Simulation summary

compound	symmetry	system	method	remark	result
SiO$_2$ film on the Si(001) substrate in model 2	-	Si atom (bonded to 1 H at 1.50 Å, 2 O at 1.64 Å and 1 Si at 2.28 Å; bonded to the added H; 0.5 Å into the amorphous SiO2 from the interface) at interstitial H (charge 0; spin moment 1 μB; 0.1 Å into the Si from the interface) in a stack	r2SCAN ΔSCF on HSE06 geometries	atoms' shifts narrowly missed their lab check; one small model of the interface; the mean of any spin-split line; the frozen core made Si's shifts 12% too large in test molecules	defect-induced shift in the Si 2p binding energy of the same atom -0.07 eV
hydroxylated wurtzite ZnO(0001), with 5.6 bridging OH per nm²	-	surface Zn atom (bonded to 3 O, and to N of the adsorbate; 1.1 Å below the adsorbate-free surface's top heavy atom) beside the adsorbed product of the step O-In(NMe2)2* + H2O → O-In(NMe2)(OH)* + HNMe2 (earlier: In(NMe2)3 monomer binds at O-H and loses NMe2 as HNMe2), coverage 0.92 per nm²	r2SCAN ΔSCF on r2SCAN+rVV10 geometries	its lab check passed, but had no case like this; the slab has an unscreened polarization field; the slab's own field lowers the top's lines by roughly 0.2 eV against the substrate's; its calibration, in a metal, may not carry over; the product may have lower forms	BE(Zn 2p3/2) relative to E$_{vac}$ of the surface prior to adsorption (single-line experimental calibration) 1024.31 eV
near-interface Ga vacancy in a pseudomorphic In$_{0.5}$Ga$_{0.5}$As/InP(001) heterostructure	-	distance from interface 1 into In$_{0.5}$Ga$_{0.5}$As = 2.3 Å, 4 bonds to As	HSE06	one site in one model; one charge is only metastable; the defect moves or rebonds away from this site; not converged with the cell's size; this method missed its lab check; includes rebonding	configuration-coordinate difference ΔQ between the +3 and +1 charge states 32.9 amu^½ Å
6-atom Zn cluster on the bare GaN(10$\bar{1}$0) surface	-	minimum-energy piled-up or vertical arrangement	r2SCAN+rVV10	-	d$_{min}$(Zn-Zn) in the cluster 2.43 Å; shortest bond length to surface N 1.95 Å; cluster net charge from Bader analysis 1.29 e; net spin magnetisation of the cluster by Hirshfeld partitioning 0.0 μ_B; adhesion energy relative to the free cluster frozen in its supported geometry (positive = bound) 7.16 eV
Ru/Pt(111) (single Ru adatom, 0.25 ML S)	-	-	RPBE	the same calculation in r2SCAN+rVV10 missed its lab check on metal adatoms; the added element's arrangement is assumed	energy change on adsorbing an isolated atom on the surface (negative if bound) -3.686 eV
TiSi$_2$	No. 70	random distribution of Hf on the Ti sublattice, 24.8 defects per 100 lattice sites, i.e. 74% of the Ti sublattice	r2SCAN on PBEsol geometries	-	approx. Ti share of PDOS(E$_F$) 28 %; approx. Si share of PDOS(E$_F$) 25 %; approx. Hf share of PDOS(E$_F$) 47 %
2H-AlN	-	(Be$_\text{Al}$ + Ti$_\text{Al}$) complex, charge -1, spin 1/2, about Cs symmetry, nucleus: Al with 4 N at 1.85 to 1.92 Å, 3.07 Å from the atom with the most spin, mean of 2 alike	HSE06	the isotropic part lacks core polarization	aluminum-27 A-tensor principal value closest to zero 3.44 MHz; aluminum-27 A-tensor principal value ranked second by magnitude 3.56 MHz; principal ²⁷Al hyperfine coupling of largest magnitude 6.28 MHz
bond scission in a free Co(CO)(NO)(N2) molecule to form Co(NO)(N2) and CO	-	-	CCSD(T)//ωB97X-D3(BJ)	not checked against measurements; some of this molecule's thresholds have a large triples correction	0 K bond dissociation energy 1.68 eV
an isolated pair of neutral La and Pb atoms	-	lowest electronic state found	scalar-relativistic r2SCAN	-	highest occupied one-electron energy level at an internuclear separation of 1.5 Å -2.75 eV; highest occupied one-electron energy level at an internuclear separation of 1.6 Å -2.81 eV; highest occupied one-electron energy level at an internuclear separation of 1.8 Å -3.10 eV; highest occupied one-electron energy level at an internuclear separation of 2 Å -3.26 eV; highest occupied one-electron energy level at an internuclear separation of 2.2 Å -3.24 eV; highest occupied one-electron energy level at an internuclear separation of 2.4 Å -3.50 eV
alpha-Al$_2$O$_3$	No. 167	(C$_\text{O}$ + Zn$_\text{Al}$) complex, charge +2, C1 symmetry, local vibrational mode: the 2nd highest of 2, an asymmetric O-C-O stretch	HSE06 at r2SCAN's lattice	its lab check passed, but had no case like this	harmonic frequency ω 1000 cm^-1
Si dangling bond with two Si and one O back bonds near the Si(001)/HfSiO$_4$ interface	-	0.6 Å into the Si from interface 2, the lower (001) face of Si against HfSiO4, total charge +1, reaction: Si-H → bare Si + H in a nearby bond	HISS	one path at one site in one model; the products have a lower arrangement; the same calculation in HSE06 missed its lab check	E$_a$,rev 0.59 eV
the gas-phase protolysis Co(acac)2 + CH3OH → Co(CH3O)(acac) + Hacac	-	Hacac: acetylacetone (enol), acac: acetylacetonate	PW6B95-D3(BJ)//ωB97X-D3(BJ)	the same calculation in ωB97M-V missed its lab check on transition metals' reaction enthalpies	Δ$_r$H(298 K) 120.6 kJ mol⁻¹
bare TiN(100)	-	surface Ti atom (bonded to 5 N, and to C of the adsorbate; 0.1 Å below the adsorbate-free surface's top heavy atom; one of 4 alike) beside intact adsorbed CoCp(CO)2, coverage 0.86 per nm²	RPBE ΔSCF on r2SCAN+rVV10 geometries	its lab check passed, but had no case like this; partly dissociated, with a bond stretched by over 18%; its calibration, in a metal, may not carry over	BE(Ti 2p3/2) relative to the Fermi edge with single-line experimental calibration 454.89 eV
amorphous phase of In-Ga-Zn-O with 3:1:1 cation stoichiometry	-	In atom (neighbours O at 2.06, 2.07, 2.12, 2.12 and 2.40 Å; nearest metal Ga at 3.17 Å; 3.98 Å from the defect) at an O vacancy with one H 2.4 Å away (charge 0; as H on metal; the missing O was bonded to 3 In and 1 Ga; the metals nearest to the vacant site are Ga at 1.6 Å, In at 2.3 Å, In at 2.5 Å, In at 3.6 Å and Ga at 3.8 Å)	LAK on r2SCAN geometries	a learned potential made the glass; it may ionize in a larger cell; this form is never the stable one in HSE06	integrated s spin density within the atom's PAW sphere 0.004 electrons; p contribution to the atom's net spin in its projector augmented-wave (PAW) sphere 0.002 electrons; l = 2 spin population in the atom's PAW augmentation sphere 0.000 electrons
bare Cu(111)	-	reaction SiH2* → SiH* + H* (further dissociation; following SiH4 → SiH3* + H* and then SiH3* → SiH2* + H*; the grafted Si is bonded to three Cu of the surface), 0.88 nm² cell	r2SCAN+rVV10	not checked against measurements	energy of reaction -0.03 eV; best-site reaction energy to the product, among the sites sampled -0.16 eV
gaseous MnCp(CO)2(NH3)	-	name: amminedicarbonyl(cyclopentadienyl)manganese	binary-encounter-Bethe (BEB) theory on Hartree-Fock orbitals with an ωB97M-V threshold	not checked against measurements	electron-impact total ionization cross section (TICS) at 8 eV 0.209 Å²; electron-impact total ionization cross section (TICS) at 10 eV 0.902 Å²; electron-impact total ionization cross section (TICS) at 12 eV 1.87 Å²; electron-impact total ionization cross section (TICS) at 15 eV 3.35 Å²; electron-impact total ionization cross section (TICS) at 20 eV 7.14 Å²; electron-impact total ionization cross section (TICS) at 30 eV 14.0 Å²
β-Ga2O3	C2/m	Zr on Ga's site next to interstitial H, in its lowest form at each charge	DD-r2SCAN	the pair may not be bound; not checked against measurements	relaxation volume at charge +2, Fermi level at the top of the valence band 11.7 Å³; ΔV$_{rel}$ (q = +2, E$_F$ = E$_C$) 26.0 Å³; linear strain dependence of the formation energy under in-plane biaxial tension on (001), defect charge +2, Fermi level pinned at the valence band edge -181 meV/%; dE_f/dε (uniaxial stress ∥ [100], tensile ε > 0, q = +2, E$_F$ = E$_{VBM}$) -39 meV/%
monoclinic HfO$_2$	No. 14	(Nb$_\text{Hf}$ + Zr$_\text{Hf}$) complex, charge 0, spin 1/2, about C1 symmetry, nucleus: Hf with 7 O at 2.04 to 2.24 Å, 3.41 Å from the atom with the most spin	DD-PBE0 on HSE06 geometries	hardly checked against measurements for such a metal; the isotropic part lacks core polarization	isotropic hyperfine coupling constant of ¹⁷⁷Hf 20.3 MHz; axial part (A∥ − A$_{iso}$)/2 of the ¹⁷⁷Hf hyperfine tensor 0.47 MHz
gaseous IF2	-	name: iodine difluoride	G0W0@ωB97X-D3(BJ)//ωB97X-D3(BJ)	not checked against measurements	vertical ionization energy from occupied level 1 (counted from the HOMO, degenerate levels as one) 11.0 eV; vertical ionization energy from occupied level 2 (counted from the HOMO, degenerate levels as one) 11.3 eV; vertical ionization energy from occupied level 3 (counted from the HOMO, degenerate levels as one) 11.8 eV; vertical ionization energy from occupied level 4 (counted from the HOMO, degenerate levels as one) 13.4 eV; vertical ionization energy from occupied level 5 (counted from the HOMO, degenerate levels as one) 13.9 eV; vertical ionization energy from occupied level 6 (counted from the HOMO, degenerate levels as one) 14.2 eV
thermal atomic layer deposition of Rh on the (211) face of rhodium from (η4-buta-1,3-diene)(η5-cyclopentadienyl)rhodium(I) and then O$_3$	-	doses: 10 Pa for 2 s then 100 Pa for 10 s, with 5 s purges	a mean-field microkinetic model on r2SCAN+rVV10//rev-vdW-DF2 (worse than guessing on published processes)	this model missed its lab check; every site acts as a step edge in the model; the precursor already loosens a ligand as it lands; the model has no sink for the precursor's carbon, so any that stays limits growth; no sign that the precursor is stable; crowding rests on a rough rule; saturation is unsure, as dense layers rebuild the surface; the slab's lower magnetic state isn't used	upper edge of the ALD window within the scanned range of 50 to 400 °C 400 °C
single Ge atom adsorbed on clean GaAs(110)	-	-	rev-vdW-DF2	the same calculation in r2SCAN+rVV10 missed its lab check on barriers	lowest hopping diffusion barrier 0.421 eV; hopping diffusion barrier along the second easiest direction 0.907 eV
lateral Ta diffusion within the coincidence-lattice interface of Rh(111) on Ti-terminated TiN(111)	-	surface cell ratio 16:13, misorientation 13.9°, ε1 = -0.4% and ε2 = -0.4% in TiN	r2SCAN	this method missed its lab check; an idealized interface; metastable, as the host can rebuild around the defect	energy change on segregation from the lowest-energy site in bulk Rh (negative if energetically favourable) 0.20 eV
uncovered (111) face of iridium	-	band of the symmetric Ir-N stretch of N bonded to two C and two Ir (mixed with the skeletal bend at Si bonded to three C and Ir; one mode per cell) at the reacting site before the step SiMe3* → SiMe2* + Me* (earlier: SiMe3(NMe2) dissociates at its bond to NMe2), in-plane cell area of 1.0 nm²	rev-vdW-DF2	not checked against measurements	infrared intensity per cell for polarization perpendicular to the surface 3.1 km/mol
gaseous Mo(NtBu)(OH)2	-	name: (tert-butylimido)dihydroxomolybdenum	binary-encounter-Bethe (BEB) theory on G0W0 levels//ωB97X-D3(BJ)	not checked against measurements; a ground state's spin is unsure	electron-impact total ionization cross section (TICS) at 50 eV 22.4 Å²; electron-impact total ionization cross section (TICS) at 70 eV 23.8 Å²; electron-impact total ionization cross section (TICS) at 100 eV 23.3 Å²; electron-impact total ionization cross section (TICS) at 200 eV 18.7 Å²; electron-impact total ionization cross section (TICS) at 500 eV 11.1 Å²; electron-impact total ionization cross section (TICS) at 1000 eV 6.78 Å²